Relaxed structures from a DFT study of the etch step (*Ge)(*GeH)2GeH + N2O(g) → (*Ge)(*GeH)GeH-O-*GeH + N2(g) (N2O inserting O into the Ge-Ge chain bond) on Ge(110), with one H on each top Ge atom

They can include metastable forms, forms that only their symmetry keeps from distorting, and reference structures, such as a clean host or a free molecule. Many lattices were held, and may come from another functional. Learned potentials proposed many of the starting structures, and made any amorphous part.

A slab (60 Ge, 24 H, 2 N and 1 O atoms), relaxed in r2SCAN+rVV10 with the first 24 atoms held:
87
Lattice="11.9997 0 0 0 11.3135 0 0 0 27.5" pbc="T T F"
H 2 0.518 6
H 6 0.518 6
H 10 0.518 6
H 0 3.724 6
H 4 3.724 6
H 8 3.724 6
H 2 6.175 6
H 6 6.175 6
H 10 6.175 6
H 0 9.381 6
H 4 9.381 6
H 8 9.381 6
Ge 2 1.414 7.253
Ge 6 1.414 7.253
Ge 10 1.414 7.253
Ge 0 2.828 7.253
Ge 4 2.828 7.253
Ge 8 2.828 7.253
Ge 2 7.071 7.253
Ge 6 7.071 7.253
Ge 10 7.071 7.253
Ge 0 8.485 7.253
Ge 4 8.485 7.253
Ge 8 8.485 7.253
Ge 2.002 0 9.238
Ge 6.003 0.001 9.238
Ge 10.003 -0.001 9.237
Ge 0.002 4.242 9.238
Ge 4.001 4.243 9.236
Ge 8.003 4.243 9.236
Ge 2.002 5.657 9.239
Ge 6.002 5.654 9.235
Ge 10.003 5.657 9.238
Ge 0.003 9.9 9.237
Ge 4.003 9.903 9.235
Ge 8.002 9.901 9.237
Ge 2.008 1.409 11.235
Ge 6.008 1.409 11.238
Ge 10.008 1.407 11.236
Ge 0.008 2.826 11.234
Ge 4.009 2.827 11.23
Ge 8.009 2.826 11.229
Ge 2.004 7.071 11.234
Ge 6.002 7.068 11.23
Ge 10.002 7.069 11.234
Ge 0.003 8.486 11.232
Ge 4.005 8.489 11.232
Ge 8.002 8.487 11.234
Ge 6.005 0.007 13.245
Ge 0.007 4.236 13.233
Ge 4.005 4.241 13.225
Ge 8.007 4.24 13.224
Ge 2.005 5.656 13.23
Ge 6.006 5.654 13.227
Ge 10.008 5.655 13.23
Ge 0.006 9.892 13.235
Ge 4.007 9.898 13.236
Ge 8.001 9.894 13.239
Ge 2.005 11.311 13.234
Ge 10.004 11.305 13.232
Ge 2.013 1.429 15.211
Ge 6.005 1.441 15.222
Ge 10.008 1.423 15.208
Ge 0.009 2.809 15.212
Ge 4.006 2.825 15.206
Ge 8.013 2.813 15.198
Ge 2.005 7.079 15.213
Ge 6.001 7.079 15.208
Ge 10.006 7.07 15.218
Ge 0.003 8.462 15.213
Ge 4.003 8.468 15.214
Ge 8.007 8.458 15.216
H 8.043 3.729 16.438
H 2.014 0.524 16.469
H 6.007 0.542 16.476
H 9.998 0.521 16.468
H 0.004 3.714 16.47
H 3.99 3.732 16.451
H 2.004 6.171 16.469
H 5.984 6.163 16.46
H 10.006 6.161 16.472
H 0.001 9.368 16.469
H 4.004 9.37 16.474
H 8.001 9.361 16.474
O 6.01 3.908 18.535
N 6.903 4.66 18.714
N 7.757 5.379 18.877

A slab (60 Ge, 24 H, 2 N and 1 O atoms), relaxed in r2SCAN+rVV10 with the first 24 atoms held:
87
Lattice="11.9997 0 0 0 11.3135 0 0 0 27.5" pbc="T T F"
H 2 0.518 6
H 6 0.518 6
H 10 0.518 6
H 0 3.724 6
H 4 3.724 6
H 8 3.724 6
H 2 6.175 6
H 6 6.175 6
H 10 6.175 6
H 0 9.381 6
H 4 9.381 6
H 8 9.381 6
Ge 2 1.414 7.253
Ge 6 1.414 7.253
Ge 10 1.414 7.253
Ge 0 2.828 7.253
Ge 4 2.828 7.253
Ge 8 2.828 7.253
Ge 2 7.071 7.253
Ge 6 7.071 7.253
Ge 10 7.071 7.253
Ge 0 8.485 7.253
Ge 4 8.485 7.253
Ge 8 8.485 7.253
Ge 2.002 0 9.237
Ge 10.001 0.001 9.238
Ge 0.001 4.243 9.237
Ge 4.001 4.243 9.237
Ge 8.001 4.245 9.236
Ge 2.001 5.656 9.238
Ge 6.001 5.656 9.237
Ge 10.001 5.657 9.238
Ge 0.002 9.901 9.236
Ge 4.001 9.899 9.237
Ge 8.002 9.901 9.235
Ge 6.001 11.312 9.236
Ge 2 1.41 11.234
Ge 6.001 1.41 11.231
Ge 10.001 1.41 11.236
Ge 0.001 2.829 11.234
Ge 4.001 2.827 11.232
Ge 8.001 2.828 11.229
Ge 2.003 7.065 11.237
Ge 6.003 7.066 11.234
Ge 10.003 7.067 11.235
Ge 0.003 8.484 11.231
Ge 4.003 8.483 11.231
Ge 8.002 8.485 11.23
Ge 0.002 4.237 13.235
Ge 4.003 4.23 13.237
Ge 8.001 4.236 13.231
Ge 2.005 5.651 13.235
Ge 6 5.651 13.232
Ge 10.001 5.652 13.233
Ge 0.002 9.892 13.234
Ge 4.005 9.892 13.232
Ge 8.002 9.893 13.231
Ge 2.003 11.307 13.228
Ge 6.003 11.311 13.228
Ge 10.002 11.31 13.235
Ge 2.003 1.423 15.204
Ge 6.005 1.417 15.209
Ge 9.998 1.424 15.215
Ge 0.001 2.807 15.212
Ge 4.008 2.803 15.218
Ge 7.998 2.809 15.207
Ge 2.006 7.078 15.215
Ge 6.005 7.08 15.212
Ge 10.005 7.078 15.213
Ge 0.006 8.465 15.213
Ge 4.005 8.467 15.213
Ge 8.006 8.465 15.211
H 1.985 0.499 16.45
H 6.018 0.508 16.453
H 9.996 0.519 16.472
H 0.006 3.711 16.471
H 4.004 3.71 16.464
H 7.994 3.709 16.46
H 2.006 6.174 16.474
H 6.002 6.173 16.469
H 10.003 6.172 16.47
H 0.005 9.369 16.472
H 4.003 9.375 16.47
H 8.004 9.37 16.468
O 4.064 1.28 18.44
N 3.069 0.991 19.01
N 2.118 0.714 19.55

A slab (60 Ge, 24 H, 2 N and 1 O atoms), relaxed in r2SCAN+rVV10 with the first 24 atoms held:
87
Lattice="11.9997 0 0 0 11.3135 0 0 0 27.5" pbc="T T F"
H 2 0.518 6
H 6 0.518 6
H 10 0.518 6
H 0 3.724 6
H 4 3.724 6
H 8 3.724 6
H 2 6.175 6
H 6 6.175 6
H 10 6.175 6
H 0 9.381 6
H 4 9.381 6
H 8 9.381 6
Ge 2 1.414 7.253
Ge 6 1.414 7.253
Ge 10 1.414 7.253
Ge 0 2.828 7.253
Ge 4 2.828 7.253
Ge 8 2.828 7.253
Ge 2 7.071 7.253
Ge 6 7.071 7.253
Ge 10 7.071 7.253
Ge 0 8.485 7.253
Ge 4 8.485 7.253
Ge 8 8.485 7.253
Ge 2.001 0.001 9.238
Ge 6.001 0.001 9.238
Ge 10 0.001 9.238
Ge 0.001 4.245 9.235
Ge 4.001 4.246 9.235
Ge 8.001 4.245 9.236
Ge 2 5.658 9.239
Ge 6.001 5.659 9.239
Ge 10.001 5.658 9.238
Ge 0.001 9.903 9.234
Ge 4.001 9.902 9.235
Ge 8.001 9.902 9.235
Ge 1.999 1.412 11.234
Ge 6 1.412 11.233
Ge 9.999 1.411 11.236
Ge -0.001 2.83 11.231
Ge 4 2.83 11.229
Ge 8 2.83 11.232
Ge 1.999 7.07 11.235
Ge 5.998 7.07 11.236
Ge 9.998 7.07 11.234
Ge -0.001 8.489 11.231
Ge 3.998 8.49 11.234
Ge 7.998 8.489 11.232
Ge 1.999 0.002 13.234
Ge 6 0.004 13.235
Ge 9.999 0 13.236
Ge 4 4.239 13.229
Ge 7.998 4.241 13.231
Ge 11.998 4.242 13.229
Ge 2 5.655 13.232
Ge 5.999 5.656 13.233
Ge 9.998 5.656 13.23
Ge 0 9.897 13.233
Ge 4.001 9.9 13.236
Ge 7.998 9.898 13.234
Ge 1.996 1.436 15.21
Ge 6.005 1.429 15.213
Ge 9.996 1.432 15.213
Ge 4.007 2.813 15.208
Ge 7.997 2.82 15.212
Ge 11.994 2.823 15.214
Ge 2 7.078 15.214
Ge 5.996 7.08 15.216
Ge 9.996 7.08 15.211
Ge -0.001 8.463 15.209
Ge 3.997 8.469 15.213
Ge 7.997 8.467 15.211
H 1.998 0.521 16.463
H 6.007 0.524 16.46
H 9.996 0.526 16.47
H 4.009 3.726 16.453
H 7.995 3.721 16.465
H 11.995 3.73 16.467
H 2.001 6.17 16.47
H 5.996 6.174 16.472
H 9.996 6.174 16.467
H 3.997 9.374 16.471
H 7.997 9.37 16.469
H 11.999 9.367 16.468
O 4.01 1.504 18.586
N 3.028 2.152 18.699
N 2.092 2.774 18.797

A slab (60 Ge, 24 H and 1 O atoms), relaxed in r2SCAN+rVV10 with the first 24 atoms held:
85
Lattice="11.9997 0 0 0 11.3135 0 0 0 27.5" pbc="T T F"
H 2 0.518 6
H 6 0.518 6
H 10 0.518 6
H 0 3.724 6
H 4 3.724 6
H 8 3.724 6
H 2 6.175 6
H 6 6.175 6
H 10 6.175 6
H 0 9.381 6
H 4 9.381 6
H 8 9.381 6
Ge 2 1.414 7.253
Ge 6 1.414 7.253
Ge 10 1.414 7.253
Ge 0 2.828 7.253
Ge 4 2.828 7.253
Ge 8 2.828 7.253
Ge 2 7.071 7.253
Ge 6 7.071 7.253
Ge 10 7.071 7.253
Ge 0 8.485 7.253
Ge 4 8.485 7.253
Ge 8 8.485 7.253
Ge 6.001 0.002 9.245
Ge 9.999 0 9.235
Ge 4 4.244 9.233
Ge 7.996 4.239 9.246
Ge 11.998 4.245 9.234
Ge 2.001 5.658 9.236
Ge 5.999 5.657 9.239
Ge 9.995 5.655 9.239
Ge 4.004 9.899 9.24
Ge 8 9.901 9.238
Ge 11.998 9.901 9.235
Ge 2.001 11.31 9.235
Ge 2.001 1.409 11.229
Ge 10.002 1.41 11.232
Ge 0.001 2.829 11.227
Ge 3.999 2.829 11.227
Ge 8.001 2.826 11.25
Ge 1.999 7.074 11.229
Ge 6 7.066 11.24
Ge 9.994 7.064 11.238
Ge 4.002 8.488 11.238
Ge 7.998 8.488 11.236
Ge 11.995 8.479 11.224
Ge 6.002 1.413 11.25
Ge 11.994 4.247 13.218
Ge 3.985 4.254 13.212
Ge 1.987 5.667 13.223
Ge 5.99 5.66 13.245
Ge 9.983 5.652 13.24
Ge 0.008 9.885 13.221
Ge 4.014 9.899 13.24
Ge 8.008 9.89 13.245
Ge 2.003 11.302 13.22
Ge 10.012 11.298 13.217
Ge 6.025 0.012 13.262
Ge 7.974 4.224 13.263
Ge 1.975 1.422 15.185
Ge 10.082 1.393 15.191
Ge 0.023 2.815 15.184
Ge 3.912 2.845 15.183
Ge 1.996 7.079 15.209
Ge 5.999 7.083 15.227
Ge 10.009 7.088 15.22
Ge 0.006 8.475 15.208
Ge 3.995 8.463 15.218
Ge 8.005 8.467 15.227
Ge 5.67 1.227 15.372
Ge 8.314 3.006 15.375
O 6.994 2.112 16.17
H 5.284 0.162 16.417
H 8.691 4.07 16.424
H 1.993 0.538 16.456
H 10.079 0.515 16.464
H 0.01 3.7 16.454
H 3.92 3.716 16.453
H 1.993 6.166 16.461
H 6 6.169 16.477
H 10.034 6.201 16.488
H 3.97 9.347 16.488
H 0.01 9.387 16.46
H 8.001 9.381 16.478

A slab (60 Ge, 24 H, 2 N and 1 O atoms), relaxed in r2SCAN+rVV10 with the first 24 atoms held:
87
Lattice="11.9997 0 0 0 11.3135 0 0 0 27.5" pbc="T T F"
H 2 0.518 6
H 6 0.518 6
H 10 0.518 6
H 0 3.724 6
H 4 3.724 6
H 8 3.724 6
H 2 6.175 6
H 6 6.175 6
H 10 6.175 6
H 0 9.381 6
H 4 9.381 6
H 8 9.381 6
Ge 2 1.414 7.253
Ge 6 1.414 7.253
Ge 10 1.414 7.253
Ge 0 2.828 7.253
Ge 4 2.828 7.253
Ge 8 2.828 7.253
Ge 2 7.071 7.253
Ge 6 7.071 7.253
Ge 10 7.071 7.253
Ge 0 8.485 7.253
Ge 4 8.485 7.253
Ge 8 8.485 7.253
Ge 2 0.002 9.238
Ge 6 -0.001 9.235
Ge 10.001 0 9.238
Ge 3.996 4.243 9.238
Ge 7.996 4.243 9.237
Ge 11.996 4.244 9.236
Ge 1.997 5.657 9.238
Ge 5.996 5.656 9.238
Ge 9.996 5.656 9.238
Ge 0.001 9.9 9.237
Ge 3.999 9.901 9.235
Ge 8.001 9.901 9.236
Ge 2.001 1.413 11.235
Ge 6 1.41 11.231
Ge 10 1.41 11.236
Ge -0.001 2.829 11.231
Ge 4.002 2.83 11.236
Ge 8 2.829 11.233
Ge 2.002 7.066 11.236
Ge 5.999 7.066 11.237
Ge 10.001 7.067 11.234
Ge 0.001 8.484 11.233
Ge 4 8.486 11.23
Ge 8 8.484 11.231
Ge 0 4.237 13.232
Ge 4.005 4.234 13.244
Ge 8.002 4.243 13.232
Ge 2.002 5.65 13.234
Ge 6 5.66 13.241
Ge 10.002 5.658 13.235
Ge 0 9.894 13.233
Ge 3.998 9.895 13.23
Ge 8.001 9.891 13.234
Ge 1.999 11.312 13.232
Ge 6.002 11.307 13.226
Ge 9.999 11.311 13.234
Ge 2.001 1.417 15.216
Ge 6.01 1.422 15.197
Ge 10.001 1.425 15.214
Ge 0.004 2.81 15.211
Ge 4.005 2.797 15.22
Ge 8.003 2.814 15.206
Ge 1.994 7.078 15.213
Ge 5.999 7.086 15.224
Ge 9.997 7.084 15.218
Ge 3.993 8.466 15.207
Ge 7.999 8.475 15.222
Ge 11.997 8.47 15.215
H 6.046 0.508 16.439
H 1.99 0.507 16.467
H 9.995 0.521 16.473
H 0.004 3.715 16.468
H 4.014 3.693 16.475
H 7.992 3.709 16.462
H 2.001 6.174 16.472
H 5.994 6.179 16.48
H 10.001 6.175 16.473
H 0.004 9.376 16.472
H 3.972 9.381 16.457
H 8.004 9.385 16.475
O 4.06 0.149 18.491
N 4.961 10.723 18.683
N 5.821 10.014 18.861

A slab (60 Ge, 24 H, 2 N and 1 O atoms), relaxed in r2SCAN+rVV10 with the first 24 atoms held:
87
Lattice="11.9997 0 0 0 11.3135 0 0 0 27.5" pbc="T T F"
H 2 0.518 6
H 6 0.518 6
H 10 0.518 6
H 0 3.724 6
H 4 3.724 6
H 8 3.724 6
H 2 6.175 6
H 6 6.175 6
H 10 6.175 6
H 0 9.381 6
H 4 9.381 6
H 8 9.381 6
Ge 2 1.414 7.253
Ge 6 1.414 7.253
Ge 10 1.414 7.253
Ge 0 2.828 7.253
Ge 4 2.828 7.253
Ge 8 2.828 7.253
Ge 2 7.071 7.253
Ge 6 7.071 7.253
Ge 10 7.071 7.253
Ge 0 8.485 7.253
Ge 4 8.485 7.253
Ge 8 8.485 7.253
Ge 2 0 9.236
Ge 6.001 -0.001 9.236
Ge 10 0 9.238
Ge 3.996 4.244 9.236
Ge 7.996 4.243 9.237
Ge 11.996 4.245 9.236
Ge 1.997 5.658 9.239
Ge 5.996 5.656 9.238
Ge 9.996 5.657 9.238
Ge 0 9.9 9.236
Ge 4 9.901 9.235
Ge 8.001 9.901 9.236
Ge 2.002 1.411 11.232
Ge 6 1.409 11.234
Ge 10 1.412 11.236
Ge 0.001 2.828 11.23
Ge 4.002 2.83 11.231
Ge 7.999 2.828 11.232
Ge 2.001 7.069 11.236
Ge 5.998 7.068 11.235
Ge 9.999 7.067 11.234
Ge -0.001 8.485 11.233
Ge 4 8.488 11.232
Ge 7.999 8.486 11.232
Ge 2.002 -0.001 13.23
Ge 10 0 13.236
Ge 0.002 4.238 13.231
Ge 4.002 4.235 13.236
Ge 7.998 4.24 13.232
Ge 2.003 5.654 13.235
Ge 5.998 5.657 13.234
Ge 10 5.652 13.23
Ge 0.001 9.897 13.232
Ge 4.001 9.896 13.233
Ge 8 9.895 13.234
Ge 6.002 11.312 13.233
Ge 2.003 1.423 15.21
Ge 6.005 1.423 15.21
Ge 10.001 1.429 15.215
Ge 0.005 2.812 15.211
Ge 4.006 2.806 15.214
Ge 7.999 2.814 15.209
Ge 2 7.082 15.216
Ge 6 7.083 15.216
Ge 10.002 7.077 15.211
Ge -0.001 8.469 15.211
Ge 3.999 8.471 15.215
Ge 8.003 8.466 15.212
H 1.99 0.509 16.459
H 6.021 0.513 16.454
H 9.998 0.525 16.474
H 0.01 3.715 16.471
H 4.007 3.714 16.461
H 7.991 3.712 16.464
H 2.002 6.176 16.474
H 5.998 6.175 16.472
H 10.004 6.171 16.469
H 3.998 9.379 16.473
H 8.007 9.369 16.471
H 11.995 9.372 16.47
O 4.042 1.24 18.416
N 3.963 1.407 19.584
N 3.887 1.565 20.698

A slab (60 Ge, 24 H, 2 N and 1 O atoms), relaxed in r2SCAN+rVV10 with the first 24 atoms held:
87
Lattice="11.9997 0 0 0 11.3135 0 0 0 27.5" pbc="T T F"
H 2 0.518 6
H 6 0.518 6
H 10 0.518 6
H 0 3.724 6
H 4 3.724 6
H 8 3.724 6
H 2 6.175 6
H 6 6.175 6
H 10 6.175 6
H 0 9.381 6
H 4 9.381 6
H 8 9.381 6
Ge 2 1.414 7.253
Ge 6 1.414 7.253
Ge 10 1.414 7.253
Ge 0 2.828 7.253
Ge 4 2.828 7.253
Ge 8 2.828 7.253
Ge 2 7.071 7.253
Ge 6 7.071 7.253
Ge 10 7.071 7.253
Ge 0 8.485 7.253
Ge 4 8.485 7.253
Ge 8 8.485 7.253
Ge 2 0.001 9.238
Ge 10.001 0.001 9.238
Ge 3.997 4.245 9.236
Ge 7.997 4.243 9.237
Ge 11.997 4.245 9.236
Ge 1.997 5.658 9.238
Ge 5.998 5.657 9.238
Ge 9.997 5.657 9.238
Ge 0 9.901 9.236
Ge 4 9.901 9.236
Ge 8.002 9.901 9.236
Ge 6.001 11.312 9.235
Ge 2 1.412 11.235
Ge 6 1.411 11.229
Ge 10 1.412 11.235
Ge 0 2.831 11.234
Ge 3.999 2.83 11.231
Ge 8 2.829 11.233
Ge 2 7.068 11.235
Ge 6.001 7.067 11.235
Ge 10 7.066 11.236
Ge 0 8.487 11.233
Ge 4 8.485 11.232
Ge 8.001 8.485 11.231
Ge 2.001 0.001 13.235
Ge 10.001 0.002 13.234
Ge 0.001 4.24 13.237
Ge 4.001 4.238 13.234
Ge 7.999 4.235 13.237
Ge 2.002 5.658 13.236
Ge 6.001 5.655 13.234
Ge 9.999 5.654 13.237
Ge 0 9.897 13.235
Ge 3.999 9.896 13.232
Ge 8.003 9.895 13.231
Ge 6.001 11.308 13.221
Ge 2.006 1.429 15.216
Ge 5.997 1.42 15.194
Ge 10.002 1.423 15.218
Ge 0.003 2.813 15.218
Ge 4.005 2.814 15.212
Ge 7.998 2.803 15.214
Ge 2.004 7.086 15.217
Ge 6.001 7.083 15.214
Ge 10.002 7.083 15.216
Ge 0.002 8.472 15.216
Ge 4.004 8.475 15.216
Ge 8.002 8.469 15.212
H 5.988 0.494 16.43
H 2.009 0.521 16.472
H 10.011 0.508 16.466
H 0.001 3.717 16.476
H 4.02 3.709 16.467
H 7.982 3.706 16.467
H 2.005 6.177 16.472
H 6.002 6.176 16.47
H 10.002 6.177 16.474
H 0.002 9.377 16.473
H 4.011 9.383 16.473
H 7.997 9.377 16.469
O 7.92 1.352 18.537
N 6.886 1.89 18.734
N 5.896 2.4 18.917
